Calculated properties

Calculations on the Mg_Al-Hᵢ associate in 2H-AlN (charge -1, spin 1/2, about Cs symmetry, nucleus: N with 4 Al at 1.89 to 1.92 Å, 2.32 Å from the atom with the most spin) with r²SCAN on HSE06 geometries (remark: this charge is never the stable one; in a test radical the isotropic part was over 25% off the all-electron value) yield a ¹⁴N isotropic hyperfine coupling constant of 10.0 MHz and a ¹⁴N anisotropic hyperfine constant b (A∥ = a + 2b) of 3.06 MHz.
With ωB97M-V/SMD//B3LYP-D4 with no outer waters, we obtain for the monoanion [Cu(C₂H₄NO₂)₃]⁻ in water solution (distorted square pyramidal, doublet, ligand bound by 3 amine N and 2 carboxyl O; ligand, in any protonation state: glycinate) an E_HOMO of -9.188 eV, an E_LUMO (possibly a diffuse state) of 0.032 eV, a continuum solvation energy of -422.9 kJ mol⁻¹ and a magnitude of the dipole moment with the center of mass as origin of 22.08 D.
Calculations on the Si-O bond-breaking step in wet etching of a silylated oxide or low-k film by aqueous OH⁻ (cluster model Si(C₂H₅)(CH₃)₂-OSiH₃) (3 additional explicit H₂O, etchant at 1 mol L⁻¹, associative reaction path) with B3LYP-D4/C-PCM (remark: this method missed its lab check) yield a free energy difference at 25 °C between the two points that fix the ωB97M-V barrier (upper minus lower) of 83.7 kJ mol⁻¹.
With HSE06 hybrid DFT, we obtain for Pb on Ca's site in CaF2 (Fm-3m) (remark: spin-orbit coupling matters here, and is left out; the host's gap may be too narrow) a (2+/0) CTL above the VBM of 2.68 eV, a (2+/0) CTL below the CBM of 6.77 eV, a (0/2−) CTL above the VBM of 8.45 eV, a (0/2−) CTL below the CBM of 1.00 eV, a (2−/3−) CTL above the VBM of 8.77 eV and a (2−/3−) CTL below the CBM of 0.68 eV.
Calculations on a F_C center in diamond (C) (-1 charge state, C_3v configuration) with PBEsol at r²SCAN's lattice yield a F-C bond distance at the defect site of 1.340 angstrom.
Calculations on the reaction W(CO)6 → W(CO)5* + CO (neutral ligand's displacement) on hydroxylated α-Al₂O₃(0001) with 15.3 bridging OH/nm² (1.37 nm² surface cell) with r²SCAN+rVV10 (remark: not checked against measurements) yield a binding energy before reaction (negative if bound) of -0.45 eV, a reaction energy from separated reactants to separated products of 0.59 eV, a reaction energy ΔE, separated reactants → separated products, at the most favorable site found of 0.35 eV, an E(adsorbed products) − E(separated reactants), before desorption of 0.39 eV and a desorption energy of the volatile product of 0.20 eV.
With r²SCAN+rVV10 on rescaled r²SCAN geometries, we obtain for a Brᵢ center in TaC (Fm3̄m) (lowest-energy site, kick-out configuration with Br on the C site, Br coordinated by 6 C and 6 Ta, host C displaced from lattice sites, Br from HBr releasing H₂) (remark: not checked against measurements; the small cell strains the interstitial, raising its energy) a dissolution energy neglecting zero-point vibrations of 10.86 eV and a ZPE-corrected solution energy (ZPE from r2SCAN) of 10.88 eV.
Calculations on an O atom (bonded to 3 In and 1 Ga; 3.30 Å from the defect) at an O vacancy holding two H (charge +2; as one H on metal and a hydroxyl; the missing O was bonded to 2 In and 2 Ga; nearest metals Ga at 1.9 Å, In at 2.2 Å, In at 2.3 Å, Ga at 3.3 Å and Ga at 3.5 Å) in amorphous indium-gallium oxide (2:1 In:Ga) with r2SCAN meta-GGA (remark: such values missed their lab check; a learned potential made the glass) yield a nuclear quadrupole coupling constant C_Q of ¹⁷O of 2.81 MHz and an electric field gradient asymmetry parameter of 0.88.
With PBE0-D3(BJ)/SMD//B3LYP-D4, we obtain for the aqueous cleavage of the Si-O bond of Si(OH)2-O in the ring Si(OH)2O(SiH2O)4 (a cluster model of SiO2) by HO2⁻ (keeping its O-O bond) (3 further explicit waters, etchant at 1 mol/L, associative path) (remark: this method missed its lab check) a Gibbs energy of activation at 25 °C taken as the largest increase from the reactants or any preceding minimum of 60.0 kJ mol⁻¹ and a log10 k (Eyring, per bond, k in s⁻¹, 25 °C, 1 M etchant) of 2.3.
Calculations on Sn at the coincidence-lattice interface between Ir(111) and Si-terminated 3C-SiC(111) (area per solute 0.77 nm², supercell with 4:3 surface cells, rotation angle 30°, in-plane strains in SiC of 1.9% and 1.9%) with DFT (PBEsol) (remark: not checked against measurements; an idealized interface, with no sites tried inside the SiC) yield an E_seg at the most favorable segregation site, relative to a substitutional site in bulk Ir (negative if bound) of -0.72 eV.
With r²SCAN+rVV10, we obtain for the band of the W-O stretch of O bonded to Hf and two W (one mode per cell) at the reacting site after the step HfCl4 → HfCl3* + Cl* on W(110), with half a layer of O in threefold hollows (2×1) (1.1 nm² cell) (remark: not checked against measurements; the product may have lower forms) an infrared intensity per cell for polarization perpendicular to the surface of 5.6 km/mol.
Calculations on the band of the symmetric N-H stretch of weakly hydrogen-bonded NH2 bonded to Hf and Si (the higher in wavenumber of 2 such; one mode per cell) at the reacting site after the step N-HfCl2(NH2)* + NH3 → N-HfCl(NH2)2* + HCl (earlier: HfCl4 binds at N-H and loses Cl as HCl, then NH3 replaces the grafted group's Cl with NH2, releasing HCl) on β-phase Si₃N₄ (0001) surface with areal densities of 6.0 NH₂/nm² and 6.0 NH/nm² (cell area 1.5 nm²) with r²SCAN+rVV10 (remark: such values missed their lab check in r2SCAN+rVV10; the product may have lower forms; rough for a hydrogen-bonded group) yield a Morse-corrected vibrational frequency of 3339 cm-1.